| formula | space group | system | method | remark | result |
|---|---|---|---|---|---|
| Na+Al co-substituted rocksalt ZnO (cation-site fractions: 16.7% Na, 16.7% Al) | - | fully relaxed, single Zn32Na8Al8O48 SQS | HSE06 on r2SCAN+rVV10 geometries | the same calculation in r2SCAN+rVV10 missed its lab check | energy above the wurtzite phase 110.3 meV per formula unit |
| gaseous SiH2(SiMe3) | - | name: dihydrido(trimethylsilyl)silicon | ωB97X-D3(BJ) | - | E_ZPE 3.461 eV |
| free pair of neutral iron and tin atoms | - | lowest state found, E_int/Vnn, with Vnn the nuclear repulsion energy | scalar-relativistic r2SCAN | not checked against measurements | Coulomb screening factor for atoms 0.7 Å apart 0.0231; Coulomb screening factor for atoms 0.8 Å apart 0.0161; Coulomb screening factor for atoms 0.9 Å apart 0.0116; Coulomb screening factor for atoms 1 Å apart 0.00838; Coulomb screening factor for atoms 1.1 Å apart 0.00596; Coulomb screening factor for atoms 1.2 Å apart 0.00418 |
| unimolecular decomposition of BrNO(g) to NBr(g) and O(g) | - | - | ωB97M-V//ωB97X-D3(BJ) | not checked against measurements | dissociation energy at 0 K 5.44 eV |
| clean molybdenum (110) surface | - | ordered monolayer of the thiol C6H5F9S (R-SH → RS* + ½ H2, R = 1H,1H,2H,2H-perfluorohexyl), grafting density 3.58 molecules/nm², 1 per simulation cell | r2SCAN+rVV10 on rev-vdW-DF2 geometries | not checked against measurements | monolayer formation energy per molecule from the uncoated substrate and the vapor (negative values favorable) -3.10 eV; WF of the uncoated surface 4.76 eV |
| aqueous conversion of [Cu(H2PO4)(H2O)3] (roughly tetrahedral, singlet, ligand bound by 1 phosphoryl O, protonated at phosphoryl O ×2) to [Cu(H2PO4)(H2O)] (linear, singlet, ligand bound by 1 phosphoryl O, protonated at phosphoryl O ×2) | - | balanced by liquid water; ligand, in any protonation state: phosphate | ωB97M-V/SMD//B3LYP-D4 with no outer waters | not checked against measurements | standard free energy change ΔG° at 25 °C -13.6 kJ mol⁻¹ |
| gaseous NiCl2(NMe3) | - | name: dichloro(trimethylamine)nickel | binary-encounter-Bethe (BEB) theory on Hartree-Fock orbitals with an ωB97M-V threshold | not checked against measurements; its ionization threshold is unsure; Hartree-Fock's electronic state may differ from DFT's | total ionization cross section at an incident electron energy of 10 eV 0.0225 Å²; total ionization cross section at an incident electron energy of 12 eV 0.417 Å²; total ionization cross section at an incident electron energy of 15 eV 2.27 Å²; total ionization cross section at an incident electron energy of 20 eV 6.14 Å²; total ionization cross section at an incident electron energy of 30 eV 12.0 Å²; total ionization cross section at an incident electron energy of 50 eV 17.2 Å² |
| amorphous In-Ga-Zn oxide (In:Ga:Zn = 1:3:2) | - | In atom (bonded to 6 O; 3.53 Å from the defect) at an O vacancy holding one H (charge -1; as H on metal; the missing O was bonded to 1 In and 2 Ga; nearest metals Ga at 1.5 Å, Ga at 1.7 Å, In at 2.7 Å, Zn at 3.1 Å and In at 3.5 Å) | HSE06 on r2SCAN geometries | such values missed their lab check, which had only other elements; a learned potential made the glass; metals trap two of the electrons, and in HSE06 such forms are almost never as stable as charge +1 | ¹¹⁵In quadrupole coupling C_Q (eQV_zz/h) 104 MHz |
| Sr-doped m-HfO2 (P21/c), 6.25 cat% Sr, with 3.12% compensating O vacancies | - | fully relaxed, single Hf30Sr2O62 SQS | HSE06 | not checked against measurements | shortest pseudocubic lattice parameter 5.162 angstrom; pseudocubic lattice parameter bpc, with apc ≤ bpc ≤ cpc 5.183 angstrom; longest pseudocubic lattice parameter 5.345 angstrom |
| wurtzite ZnO doped with 25% Sr on the cation sites | - | σ = 0, Zn36Sr12O48 SQS (one configuration), homogeneous P reversal, wurtzite → h-BN-like → inverted wurtzite | r2SCAN+rVV10 | not checked against measurements | energy barrier for polarization reversal 139.4 meV per formula unit; E_reversed − E_initial (dopants fixed in place) 10.6 meV per formula unit; spontaneous polarization Ps (half the switched charge along c) 72.0 μC/cm² |
| reaction Ru(dmbd)(CO)* → Ru(CO)* + dmbd* on Ru(10-11) | - | dmbd: 2,3-dimethylbutadiene | harmonic transition-state theory on RPBE//rev-vdW-DF2 | close to its periodic image, so may depend on the cell's size; a much lower path may exist; no saddle, and the path may rise further | log10 of the rate constant of the forward reaction in s⁻¹ at 200 °C 1.6; log10 of the rate constant of the forward reaction in s⁻¹ at 300 °C 3.6; log10 of the rate constant of the forward reaction in s⁻¹ at 400 °C 5.0; 300 °C reverse rate constant per site at unit coverages, log10(k/s⁻¹) 2.7 |
| hydroxylated monoclinic HfO2(-111), with 2.3 terminal OH and 2.3 bridging OH per nm², then modified (OH replaced by Cl: 3.1 per nm²) | - | recoil ejection of Cl from the surface, Cl atom 0.28 Å below the topmost atom, with 2 Cl-Hf bonds to the surface, recoil along the outward surface normal, 1.31 nm² cell, 0 K | r2SCAN | not checked against measurements | ΔE for removal of neutral Cl to infinity (all atoms frozen) 5.69 eV |
| an extra F atom in amorphous W2N | - | in one cell, at the highest saddle of the easiest endless path, with nearby atoms W 2.06, W 2.08, W 2.26, W 2.51 Å away, without zero-point energy | r2SCAN | not checked against measurements; a cell of the glass isn't fully settled; for H in metallic glasses such barriers are mostly above the measured ones; a learned potential made the glass | permeation activation energy EP per atom with respect to F2 gas -0.28 eV |
| Si3N4 | P6_3/m, #176 | β-Si3N4-type lattice, compressed along [2-1-10], other strains unconstrained | RPBE | - | compressive load per unit instantaneous area at 0.8% axial shortening 2.48 GPa; compressive load per unit instantaneous area at 2% axial shortening 6.16 GPa; compressive load per unit instantaneous area at 4% axial shortening 12.0 GPa; compressive load per unit instantaneous area at 6% axial shortening 17.5 GPa; compressive load per unit instantaneous area at 8% axial shortening 22.5 GPa; compressive load per unit instantaneous area at 10% axial shortening 27.1 GPa |
| HfSiO4 (amorphous) | - | reaction Hf-O + NH3 → Hf-NH2 + H-O of one molecule with one Hf-O bond, before reaction, molecule adjacent to a single bond of length 1.93 Å selected for low TS energy, target Hf bound to 6 O, departing O bound to 2 Hf with a bond angle of 144° | r2SCAN+rVV10 | a learned potential made the glass; other bonds change too | r(Hf_attacked–O_leaving) 1.95 angstrom; Hf–N distance (attacked atom to the molecule's N) 3.05 angstrom; distance d(N–H) between the molecule's N and the H being transferred 1.04 angstrom; distance d(O–H) between the leaving and transferred atoms 1.66 angstrom |
| 2H-MoS2 | P6_3/mmc, #194 | carbon substituting for sulfur (C_S), polytype 2H, measured unit-cell dimensions, charge q = -2 | r2SCAN | such values missed their lab check, which had only other elements | initial-state EB(defective) − EB(pristine) for Mo 3d, averaged over 3 atoms 2.0 Å from the defect center -1.10 eV; S 2p initial-state CLS (binding-energy scale, perfect-crystal reference) of one atom at a distance of 2.8 Å from the defect centre -1.06 eV; initial-state EB(defective) − EB(pristine) for S 2p, averaged over 6 atoms 3.2 Å from the defect center -0.88 eV; initial-state EB(defective) − EB(pristine) for Mo 3d, averaged over 3 atoms 3.8 Å from the defect center -0.74 eV; initial-state EB(defective) − EB(pristine) for S 2p, averaged over 2 atoms 4.0 Å from the defect center -0.34 eV |
| alpha-Ga2O3 | R-3c, #167 | chromium interstitial defect (Cr_i) | HSE06 | a lower state may be missing; this method missed its lab check on levels | ZPL for capture of a valence-band hole (initial charge state +2) 3.83 eV; Franck–Condon relaxation energy on hole trapping by the +2 charge state 1.47 eV; mean phonon energy ħω for hole capture at q = +2 65 meV; S (Huang–Rhys, lower bound) for h⁺ capture at q = +2 22.6; classical hole capture barrier (q = +2) 0.95 eV; peak emission energy Eem for hole capture at charge +2 (if radiative) 2.37 eV |
| cobalt silicide CoSi | P2_13, #198 | randomly placed interstitial N atoms, c = 12.0/100 per lattice site | PBEsol | not fully relaxed | shortest N–N distance 2.48 angstrom; minimum interatomic distance r_min for N-Co pairs 1.79 angstrom; minimum interatomic distance r_min for N-Si pairs 1.70 angstrom; shortest Co–Co distance 2.41 angstrom; minimum interatomic distance r_min for Co-Si pairs 2.11 angstrom; shortest Si–Si distance 2.45 angstrom |
| B-Ta2O5 | C2/c, #15 | aluminum substituting for tantalum (Al_Ta) | r2SCAN with HSE06 band edges | the host's gap is unsure; the carriers probably lie mostly on the host's atoms | acceptor ionization energy (0/−) 0.90 eV; (0/−) CTL below the CBM 3.84 eV; (−/2−) CTL above the VBM 1.25 eV; (−/2−) CTL below the CBM 3.49 eV |
| gas-phase dissociative ionization e⁻ + Mo(NMe2) → Mo⁺ + NMe2 + 2 e⁻ | - | - | r2SCAN-D4//ωB97X-D3(BJ) | not checked against measurements | 0 K thermochemical limit for the reaction 9.54 eV |
| gas-phase reaction Al(hfac)Cl2 → Al(hfac)Cl + Cl | - | hfac: hexafluoroacetylacetonate | a collision-limit estimate on r2SCAN-D4//PBE0-D3(BJ) with Lindemann falloff | not checked against measurements | log10(k_max / s⁻¹) at 300 °C in 100 Pa N2, with k_max an upper bound on the rate constant -23.0 |
| pyrite-type PtBi2 | Pa-3 | r2SCAN structure | r2SCAN + Boltzmann transport with a constant relaxation time | this method missed its lab check on Hall coefficients for a constant mean free path; without dispersion, so weakly bound layers or chains may lie too far apart; the mean Hall coefficient's sign depends on the scattering that is assumed | ordinary RH at 295 K (low-field limit, negative if electron-like) -3.11 ×10⁻¹⁰ m³/C |
| the reaction cyclo[C(CHCH)CHCHCHCH]* → cyclo[C(CHC)CHCHCHCH]* + H* on Rh(111) | - | - | RPBE//rev-vdW-DF2 | not checked against measurements | energy of reaction with all species adsorbed separately 0.02 eV |
| indium gallium zinc oxide InGaZnO4 | P2/m, #10 | zinc on the indium site (Zn_In), Ga and Zn ordered in rows, charge +1, spin 1, on the In site with 6 O at a mean 2.19 Å, about Cs symmetry, nucleus: Zn with 6 O at 2.05 to 2.24 Å, part of the defect, 2.09 Å from the atom with the most spin | DD-PBE0 on HSE06 geometries | the isotropic part lacks core polarization | isotropic part of the zinc-67 hyperfine coupling -49.0 MHz; ⁶⁷Zn dipolar hyperfine coupling T (A∥ = a_iso + 2T) -3.53 MHz |
| amorphous oxide with a metal composition of In:Ga:Zn = 5:1:3 | - | O atom (bonded to 1 In, 1 Ga and 2 Zn; 2.67 Å from the defect) at interstitial H (charge -1; as a hydroxyl; nearest metals Ga at 2.4 Å, In at 2.4 Å, In at 2.7 Å, Ga at 2.9 Å and In at 2.9 Å) | r2SCAN | not checked against measurements; a learned potential made the glass; the structure isn't a minimum in HSE06; metals trap two of the electrons, and in HSE06 such forms are almost never as stable as charge +1; includes a lasting rearrangement of the glass; without the cell's charged background, about 0.2 eV higher per unit of positive charge; with the core hole its sign may differ | initial-state contribution to the O 1s binding energy shift from the average over O atoms in the defect-free film 0.81 eV; initial-state oxygen 1s core-electron binding energy minus that of the same atom without the defect -0.11 eV |
| gaseous Co(MeCp)(CO)2 | - | name: dicarbonyl(methylcyclopentadienyl)cobalt | B2GP-PLYP-D3(BJ)//ωB97X-D3(BJ) | not checked against measurements; the double hybrid and the other functionals disagree | adiabatic EA -1.43 eV; anion VDE 0.14 eV |
| diamond-cubic Ge | Fd-3m | N on Ge's site, charge -1 | HSE06 | from a small supercell, whose images affect the defect strongly; the force constants are rough | N–Ge stretching force constant for the 4 nearest Ge neighbors 2.2 eV/Å² |
| Si at the Σ5 (001) twist grain boundary in fcc Ir | - | most stable site, one solute atom per 0.74 nm² | r2SCAN | - | solute-to-nearest-Ir distance for the Si solute 2.37 angstrom; q_Bader of the Si solute 1.20 e; V_Vor(Si solute) 14.3 Å3 |
| the gas-phase dissociative ionization e⁻ + BF2Cl → BF2 + Cl⁺ + 2 e⁻ | - | - | PBE0-D3(BJ)//ωB97X-D3(BJ) | not checked against measurements | 0 K thermochemical limit for the reaction 18.13 eV |
| vanadium silicide VSi2 | P6_222, #180 | antisite disorder, long-range order parameter S = 0.90, with 1 fully ordered and 0 fully disordered | PBEsol | - | RMS atomic displacement from lattice sites 0.09 angstrom; largest principal strain against the perfect crystal at equal volume (in any cell, uncertain by up to 2 points) 0.7 % |
| WF6 on am-SiO2 with a surface OH concentration of 4.1×10¹⁴ cm⁻² | - | not dissociated, surface concentration 0.69E14 cm-2 | HSE06-D3//r2SCAN+rVV10 | the same calculation in r2SCAN+rVV10 missed its lab check; one small patch, and a learned potential made the glass; the surface is metastable, as it has a lower form; at best metastable, as a reacted form is lower in r2SCAN+rVV10 | adsorption energy (negative if bound) -0.64 eV |
| Si | Fd-3m, #227 | under (110)[1-10] shear, all other stress components relaxed | RPBE | the same calculation in r2SCAN missed its lab check | ideal shear strength (first maximum of the true stress) 8.79 GPa |